| crystal | case | theory | remark | result |
|---|---|---|---|---|
| the reaction RuCl(CO)* → RuCl* + CO* on Al-terminated RuAl(100) precovered with 5.6 I per nm² | 1.07 nm² cell | harmonic transition-state theory on rev-vdW-DF2 | this method missed its lab check on clean surfaces' barriers; the surface itself rearranges; the barrier may be too high, as the path starts above the reactants' lowest state; the saddle has no imaginary mode on a rigid slab | log10 of the reverse rate coefficient in s⁻¹ per surface site at 300 °C, for unit coverages of the reacting species 6.0 |
| scission of Si3H8* into SiH3SiHSiH3* and H* on the (100) face of the δ phase of Ni2Si terminated by Ni (axes b < a < c) | - | harmonic transition-state theory on optB88-vdW//rev-vdW-DF2 | the same calculation in rev-vdW-DF2 missed its lab check on barriers; a bond is so stretched that an adsorbate may be little more than its pieces; the barrier may be too low, as DFT didn't follow the whole path; it probably has a faster way to split | log10 of the reverse rate coefficient in s⁻¹ per surface site at 300 °C, for unit coverages of the reacting species 5.6 |
| conversion of surface-bound Al(CH3)3F and MoF5 into surface-bound Al(CH3)2F and Mo(CH3)F5 on Mo(321) | - | harmonic transition-state theory on r2SCAN+rVV10//rev-vdW-DF2 | the same calculation in rev-vdW-DF2 missed its lab check on barriers; the barrier may be far too high, as the path may not begin at the reactant's lowest pose; only an estimate, as no saddle converged | log10 of the reverse rate coefficient in s⁻¹ per surface site at 300 °C, for unit coverages of the reacting species 6.4 |
| reaction Ti(C2H5)CpCl2* + H* → TiCpCl2* + C2H6* on Al-terminated Al3Ti(110) | - | harmonic transition-state theory on r2SCAN+rVV10//rev-vdW-DF2 | the same calculation in rev-vdW-DF2 missed its lab check on barriers; may include the slab's own magnetism; the barrier may be far too high, as the path may not begin at the reactant's lowest pose; the path may not begin at the reactant's pose | log10 of the reverse rate coefficient in s⁻¹ per surface site at 300 °C, for unit coverages of the reacting species -9.2 |
| the reaction CH3CCHCCH3* → CH3CCHCCH2* + H* on Al-terminated θ-CuAl2(001) precovered with 10.9 O per nm² | 1.46 nm² cell | harmonic transition-state theory on rev-vdW-DF2 | this method missed its lab check on clean surfaces' barriers; the surface itself rearranges; the layer rearranges into a higher form than its reference, and a lower one may exist; the layer has a lower arrangement that the search missed; the barrier may be too high, as the path starts above the reactants' lowest state; may include a further rebuilding of the surface | log10 of the reverse rate coefficient in s⁻¹ per surface site at 300 °C, for unit coverages of the reacting species -9.3 |
| reaction TiI4* + Si* → TiI3* + SiI* on Si/Ti-terminated C54-TiSi2(131) (axes a < b < c) | - | harmonic transition-state theory on RPBE//rev-vdW-DF2 | the surface itself rearranges; close to its periodic image, so may depend on the cell's size | log10 of the reverse rate coefficient in s⁻¹ per surface site at 300 °C, for unit coverages of the reacting species 6.8 |
| elementary step AlH(CH3)2* → AlH(CH3)* + CH3* over the Al/Sc termination of Al3Sc(111) after deposition of 16.4 Al atoms per nm² | slab area 1.16 × 10⁻¹⁴ cm² per cell | harmonic transition-state theory on RPBE//rev-vdW-DF2 | the surface itself rearranges; an adsorbed state may be short-lived; counts from the reactant's rearranged layer | log10 of the reverse rate coefficient in s⁻¹ per surface site at 300 °C, for unit coverages of the reacting species 6.8 |
| scission of surface-bound Al(CH3)Cl2 into surface-bound AlCl2 and CH3 on Ru(0001) | - | harmonic transition-state theory on optB88-vdW//rev-vdW-DF2 | the same calculation in rev-vdW-DF2 missed its lab check on barriers; no saddle, as the path falls straight to the products | log10 of the reverse rate coefficient in s⁻¹ per surface site at 300 °C, for unit coverages of the reacting species 10.2; log10 of the reactive uptake coefficient per gas-surface collision at T = 300 °C 0.0 |
| the reaction Pt(CH3)2(Cp)* → Pt(CH3)2* + (Cp)* on Si-terminated PtSi(011) (axes b < a < c) | - | harmonic transition-state theory on RPBE//rev-vdW-DF2 | a pose with a barely broken bond is lower; the barrier may be far too high, as the path may not begin at the reactant's lowest pose | log10 of the reverse rate coefficient in s⁻¹ per surface site at 300 °C, for unit coverages of the reacting species 2.8 |
| the reaction Al(CH3)3* + CuCl* → Al(CH3)3Cl* + Cu* on Cu(111) | - | harmonic transition-state theory on RPBE//rev-vdW-DF2 | the path may rise further; a lower minimum than the products' lies just after the saddle; only an estimate, as no saddle converged | log10 of the reverse rate coefficient in s⁻¹ per surface site at 300 °C, for unit coverages of the reacting species 13.1 |
| scission of surface-bound Al(CH3)2Cl into surface-bound Al(CH3)Cl and CH3 on Ni(111) | - | harmonic transition-state theory on RPBE//rev-vdW-DF2 | it probably has a faster way to split | log10 of the reverse rate coefficient in s⁻¹ per surface site at 300 °C, for unit coverages of the reacting species 7.9; log10 of the reactive uptake coefficient per gas-surface collision at T = 300 °C -4.0 |
| reaction Ir(CH2CHCH2)(CO)3* + H* → Ir(CO)3* + CH3CHCH2* on the Ir(211) surface | - | harmonic transition-state theory on r2SCAN+rVV10//rev-vdW-DF2 | the same calculation in rev-vdW-DF2 missed its lab check on barriers; only an estimate, as no saddle converged | log10 of the reverse rate coefficient in s⁻¹ per surface site at 300 °C, for unit coverages of the reacting species -6.4 |
| *SiFCH3 → *CH3 + *SiF on the Si-terminated (112) facet of tetragonal-phase MoSi2 | - | harmonic transition-state theory on optB88-vdW//rev-vdW-DF2 | the same calculation in rev-vdW-DF2 missed its lab check on barriers; the surface itself rearranges | log10 of the reverse rate coefficient in s⁻¹ per surface site at 300 °C, for unit coverages of the reacting species 1.4 |
| the reaction SiI3CH3* → SiI2CH3* + I* on Si-terminated NbSi2(10-12) | - | harmonic transition-state theory on RPBE//rev-vdW-DF2 | - | log10 of the reverse rate coefficient in s⁻¹ per surface site at 300 °C, for unit coverages of the reacting species -0.4; log10 of the reactive uptake coefficient per gas-surface collision at T = 300 °C -11.2 |
| the reaction AlCpI2* → AlI2* + (Cp)* on Al/Rh-terminated RhAl(110) | - | harmonic transition-state theory on rev-vdW-DF2 | this method missed its lab check on barriers; a pose with a barely broken bond is lower; close to its periodic image, so may depend on the cell's size; the barrier may be far too high, as the path may not begin at the reactant's lowest pose; only an estimate, as no saddle converged | log10 of the reverse rate coefficient in s⁻¹ per surface site at 300 °C, for unit coverages of the reacting species 3.7 |
| surface reaction AlH3_ads → AlH2_ads + H_ads on single-crystal Rh(111) | - | harmonic transition-state theory on r2SCAN+rVV10//rev-vdW-DF2 | the same calculation in rev-vdW-DF2 missed its lab check on barriers; a bond is so stretched that an adsorbate may be little more than its pieces; the slab's lower magnetic state isn't used | log10 of the reverse rate coefficient in s⁻¹ per surface site at 300 °C, for unit coverages of the reacting species 12.7 |